Formula; Symmetry; System; Theory; Remark; Result
HfO2 (amorphous, 6.7 surface OH per nm²); -; "surface Hf atom (bonded to 6 O, and to O of the adsorbate; 3.3 Å below the adsorbate-free surface's top heavy atom) beside intact adsorbed benzaldehyde, coverage = 0.84/nm2"; r2SCAN ΔSCF on r2SCAN+rVV10 geometries; "its lab check passed, but had no case like this; one small patch, and a learned potential made the glass; its calibration, in a metal, may not carry over; less sure for a transition metal in a compound"; Hf 4f7/2 core-level binding energy (CLBE, from the surface's pre-adsorption vacuum level, aligned to one measured peak) 20.80 eV
dissociation of adsorbed CH3C(O)CC(CH2)O into adsorbed CH3C(O)CC(CH)O and H on Mo(110); -; -; harmonic transition-state theory on r2SCAN+rVV10//rev-vdW-DF2; the same calculation in rev-vdW-DF2 missed its lab check on barriers; "base-10 logarithm of the forward reaction rate constant in s⁻¹ at 200 °C 5.3; base-10 logarithm of the forward reaction rate constant in s⁻¹ at 300 °C 6.5; base-10 logarithm of the forward reaction rate constant in s⁻¹ at 400 °C 7.5; log10 of the reverse rate constant in s⁻¹ at 300 °C, per site at unit coverages 2.4"
wurtzite aluminum nitride; -; Li on the Al site, direction-averaged, q = -2, n_def = 1e20 cm⁻³, carrier-phonon scattering not included; PBEsol (partly with r2SCAN force constants) + T-matrix and Boltzmann transport; "the same calculation in r2SCAN missed its lab check on dopants that give free carriers; the defect's scattering is probably a little low"; "lattice thermal conductivity κL at 200 K 320 W/(m·K); lattice thermal conductivity κL at 400 K 147 W/(m·K); lattice thermal conductivity κL at 600 K 96.8 W/(m·K)"
a single W adatom on W(110) with Sn in a quarter of its top layer; -; -; RPBE; "the same calculation in r2SCAN+rVV10 missed its lab check on metal adatoms; the added element's arrangement is assumed"; energy change on adsorbing an isolated atom on the surface (negative if bound) -5.482 eV
a-Si3N4 surface model with 4.3 NH2 sites and 4.3 NH sites per nm²; -; etch step (*N)2(*NH)Si(NH2) + H2O(g) → (*N)2(*NH)Si(OH) + NH3(g) (H2O replacing NH2), Si site, reactant r(Si-N) = 1.71, 1.71, 1.81, 1.85 Å, rupture of the 1.71 Å bond, A_cell = 1.16 nm²; RPBE//r2SCAN+rVV10; "r2SCAN+rVV10 missed its lab check on barriers; its edge-sharing tetrahedra may be unusually reactive; one patch of a glass that a learned potential made; one site of one small amorphous model; other bonds change too; the surface is metastable, as it has a lower form"; "activation barrier relative to the adsorbed reactants 1.49 eV; E(TS) − E(separated reactants) 1.35 eV; reverse barrier from an intermediate 2.48 eV"
As2Se3; C2/m; W on As's site, on the 4i site with 6 Se neighbours at a mean 2.68 Å; HSE06 hybrid DFT; -; "closest tungsten–arsenic distance, charge state -4 2.37 Å; magnitude of the W displacement from its lattice site for defect charge -4 0.53 Å"
Pd-Al compound Pd2Al3; P-3m1; off-center Cl on the Al site, aluminum site, Wyckoff 1a; PBEsol + defect scattering theory; not checked against measurements; average residual resistivity per at.% over crystal directions, dilute limit 22.1 μΩ cm per at.%
bare WC(0001), ending in W; -; "surface W atom (bonded to 6 C; 2.8 Å below the surface's top heavy atom; one of 12 alike)"; PBEsol ΔSCF on r2SCAN+rVV10 geometries; "its lab check passed, but had no case like this; the slab is probably too thin, so it may be 0.4 eV off; its calibration, in a metal, may not carry over"; W 4f7/2 core-electron binding energy (CEBE) from EF on a scale anchored to one measured line 31.71 eV
2H-tungsten diselenide; -; H on the Se site; DD-RSH-CAM; this method missed its lab check; "(+1/0) thermodynamic transition level above the valence band edge 0.43 eV; (+1/0) thermodynamic transition level below the conduction band edge 1.08 eV; (0/−1) thermodynamic transition level above the valence band edge 1.03 eV; (0/−1) thermodynamic transition level below the conduction band edge 0.48 eV"
Ta in place of one Ni atom 0.7 Å below the Ni-terminated δ-Ni2Si(100) surface; -; axes b < a < c; rev-vdW-DF2; "this method missed its lab check on pure metals; a host atom moved far off its site; reference state: a whole plane shifted sideways, so it may depend on the slab's size"; E_seg (vs. equivalent site 3.8 Å deep, negative when this site is preferred) 0.08 eV
SiO2 (silica); P3121; low-quartz structure, stretched by the same strain along both in-plane axes of (0001), thickness free to change; r2SCAN meta-GGA; -; "average biaxial true stress at 26% equibiaxial strain 34.5 GPa; average biaxial true stress at 28% equibiaxial strain 38.6 GPa; average biaxial true stress at 30% equibiaxial strain 42.8 GPa; average biaxial true stress at 32% equibiaxial strain 46.8 GPa"
6-fold site of α-AlF3(01-12); -; ligand transfer F* + AlCl(CH3)2 → Cl* + AlF(CH3)2, which hands Cl to a top Al atom (originally bonded to 6 F), periodic surface cell, 1.92 nm² in area; RPBE//r2SCAN+rVV10; not checked against measurements; "E_ads of the reactant prior to reaction (more negative = stronger binding) -1.13 eV; ΔEr from isolated reactants to desorbed products 0.21 eV; reaction energy from the separated reactants to the adsorbed products, before desorption -1.33 eV; product desorption energy 1.54 eV"
HCHO adsorbed on the Al/Ni termination of NiAl(110); -; -; rev-vdW-DF2; this method missed its lab check on binding energies; "harmonic free energy of adsorption at 10 Pa and 200 °C 0.10 eV; harmonic free energy of adsorption at 10 Pa and 300 °C 0.37 eV; harmonic free energy of adsorption at 10 Pa and 400 °C 0.63 eV"
dipolar dissociation (DD) channel e⁻ + HONO → H⁻ + [NO2]⁺ + e⁻ (gas phase); -; parent molecule: nitrous acid; PBE0-D3(BJ)//ωB97X-D3(BJ); not checked against measurements; thermochemical threshold at 0 K 12.14 eV
amorphous In-Zn oxide (In:Zn = 1:3); -; "Zn atom (bonded to 4 O; to 5 O without the defect; 2.49 Å from the defect) at an O vacancy (charge +2; the missing O was bonded to 2 In and 2 Zn; nearest metals In at 2.2 Å, Zn at 2.5 Å, Zn at 2.5 Å, In at 2.7 Å and In at 3.2 Å)"; r2SCAN meta-GGA; "such values missed their lab check; a learned potential made the glass"; "⁶⁷Zn quadrupole coupling C_Q (eQV_zz/h) 57.1 MHz; asymmetry parameter of the nuclear quadrupole interaction 0.03"
hexagonal SiC (4H, P6₃mc) containing 7.6×10²⁰ Bi atoms/cm³ in place of 1.56% of the Si atoms; -; periodic neutral impurity centers of 3m symmetry, pseudo-cubic site with a first shell of 4 C, pristine r2SCAN lattice vectors, non-SOC calculation; TASK on r2SCAN geometries; "not checked against measurements; another form is close in energy, and other methods may prefer it; one dopant per cell can't show mixed charge states"; host-band free-carrier count per dopant 0.00